Computed values

formula & system & theory & remark & result \\
\hline
otherwise H-covered Ge(110) & reaction Si3H8(g) → Si2H5* + SiH3* (dissociative adsorption) at two bonded surface atoms (bare Ge and bare Ge), 1.36 nm² cell & HSE06-D3(BJ)//r²SCAN+rVV10 with a ωB97M-V cluster correction & not checked against measurements & adsorption energy before reaction (negative if bound) -0.68 eV; reaction energy (from the separated reactants to the product) -2.22 eV \\
Si(100)-(2×1):H with one H per dimer atom & etch step (*Si)2(*SiH)SiCl + HF(g) → (*Si)2SiClF + *SiH2 (HF breaking the Si-Si dimer bond), A_cell = 1.18 nm² & r²SCAN+rVV10 & not checked against measurements & adsorption energy before reaction (negative if bound) -0.36 eV; reaction energy (from the separated reactants to the product) -1.31 eV \\
Si0.5Ge0.5(100)-(2×1), with one H on each dimer atom & etch step (*Ge)(*GeH)(*Si)SiH + H2O(g) → (*Ge)(*Si)SiH(OH) + *GeH2 (H2O breaking the Si-Ge dimer bond), Si site, starting bonds (Å): H 1.49, Si 2.36, Ge 2.40, Ge 2.45, cell 1.22 nm² & RPBE//r²SCAN+rVV10 & not checked against measurements; one random arrangement of the alloy & adsorption energy before reaction (negative if bound) 0.10 eV; reaction energy (from the separated reactants to the product) -0.19 eV; reaction energy (from the separated reactants to the product, at the best site found) -0.27 eV \\
bare β-Si3N4(0001) & reaction MeOH → OMe* + H* (dissociative adsorption), A_cell = 1.50 nm² & rev-vdW-DF2//r²SCAN+rVV10 & not checked against measurements & adsorption energy before reaction (negative if bound) -1.55 eV; reaction energy (from the separated reactants to the product) -3.24 eV; reaction energy (from the separated reactants to the product, at the best site found) -3.71 eV \\
hydroxylated MgO(111), with 13.1 bridging OH per nm² & reaction O-H* + HfCl4 → O-HfCl3* + HCl (first ligand exchange), 0.91 nm² cell & RPBE//r²SCAN+rVV10 & not checked against measurements & adsorption energy before reaction (negative if bound) -0.66 eV; reaction energy (from the separated reactants to the separated products) -0.88 eV; reaction energy (from the separated reactants to the adsorbed products, before desorption) -0.93 eV; desorption energy of the gaseous product 0.05 eV \\
amorphous Ta2O5 surface bearing 4.7 OH groups per nm² & reaction O-H* + AlMe2Cl → O-AlMeCl* + CH4 (first ligand exchange), in-plane supercell area 1.27 nm² & HSE06-D3(BJ)//r²SCAN+rVV10 & not checked against measurements; one patch of a glass that a learned potential made; other bonds change too & adsorption energy before reaction (negative if bound) -2.37 eV \\
amorphous SiO2 surface bearing 4.1 OH groups per nm² & reaction O-SiH2I* + H2O → O-SiH2(OH)* + HI (co-reactant's ligand exchange; following O-H* + SiH2I2 → O-SiH2I* + HI; the grafted Si is bonded to one O of the surface), in-plane supercell area 1.45 nm² & HSE06-D3(BJ)//r²SCAN+rVV10 & not checked against measurements; one patch of a glass that a learned potential made & adsorption energy before reaction (negative if bound) -0.49 eV; reaction energy (from the separated reactants to the separated products) -0.08 eV; reaction energy (from the separated reactants to the adsorbed products, before desorption) -0.59 eV; desorption energy of the gaseous product 0.50 eV \\
4H-SiC(000-1):H & reaction H(g) + H* → H2(g) (abstraction by a radical) at a surface C atom, in-plane supercell area 0.98 nm² & RPBE//r²SCAN+rVV10 & not checked against measurements & adsorption energy before reaction (negative if bound) 0.08 eV; reaction energy (from the separated reactants to the separated products) -0.33 eV; reaction energy (from the separated reactants to the adsorbed products, before desorption) -0.31 eV; desorption energy of the gaseous product -0.02 eV \\
clean Si0.75Ge0.25(001)-(2×1) surface, pseudomorphically strained to Si (−1.0% strain) & reaction PH3(g) → PH2* + H* (dissociative adsorption; PH2 goes to the Si atom and H to the Ge atom) at the two atoms of one dimer (bare Si and bare Ge), in-plane supercell area 2.36 nm² & r²SCAN+rVV10 & not checked against measurements; one random arrangement of the alloy & adsorption energy before reaction (negative if bound) -1.30 eV; reaction energy (from the separated reactants to the product) -1.89 eV \\
bare (101) face of anatase-phase TiO2 & reaction MoO2Cl2 → MoO2Cl* + Cl* (dissociative adsorption), in-plane supercell area 1.16 nm² & rev-vdW-DF2//r²SCAN+rVV10 & not checked against measurements & adsorption energy before reaction (negative if bound) -1.06 eV; reaction energy (from the separated reactants to the product) -1.40 eV \\
bare (0001) surface of α-Al2O3 & etch step *Al + *OH + HBr(g) → *Al-Br + H2O(g) (HBr turning OH into H2O; once the site has reacted with 1 HBr), A_cell = 1.37 nm² & HSE06-D3(BJ)//r²SCAN+rVV10 & not checked against measurements & adsorption energy before reaction (negative if bound) -1.02 eV; reaction energy (from the separated reactants to the separated products) 0.53 eV; reaction energy (from the separated reactants to the adsorbed products, before desorption) -0.97 eV; desorption energy of the gaseous product 1.51 eV \\
monoclinic HfO2(001), hydroxylated, with 7.6 bridging OH groups per square nanometre & etch step *Hf + *OH + HI(g) → *Hf-I + H2O(g) (HI turning OH into H2O), 1.06 nm² slab cell & ωB97M-V//r²SCAN+rVV10 & not checked against measurements & adsorption energy before reaction (negative if bound) -0.50 eV; reaction energy (from the separated reactants to the separated products) 0.28 eV; reaction energy (from the separated reactants to the adsorbed products, before desorption) -0.98 eV; desorption energy of the gaseous product 1.27 eV \\
β-ZrF4(100) & ligand transfer F* + Si(CH3)3(NMe2) → NMe2* + SiF(CH3)3, which hands NMe2 to a top Zr atom (originally bonded to 6 F), 1.54 nm² cell & rev-vdW-DF2//r²SCAN+rVV10 & not checked against measurements & adsorption energy before reaction (negative if bound) -1.38 eV; reaction energy (from the separated reactants to the separated products) -0.27 eV; reaction energy (from the separated reactants to the adsorbed products, before desorption) -0.86 eV; desorption energy of the gaseous product 0.59 eV \\
hydroxylated wurtzite ZnO(0001), with 5.6 bridging OH per nm² & reaction O-H* + SiH3(NiPr2) → O-SiH3* + HNiPr2 (first ligand exchange), 1.08 nm² cell & r²SCAN+rVV10 & not checked against measurements; other bonds change too; the polar slab has an unscreened field & adsorption energy before reaction (negative if bound) -1.44 eV \\